## sodium manganese uranium telluride Na₃Mn₂UTe₆ in C2/m, no. 12
r2SCAN+rVV10 results
local magnetic moment on Mn: 4.44 Bohr magnetons
local magnetic moment on U: 1.92 Bohr magnetons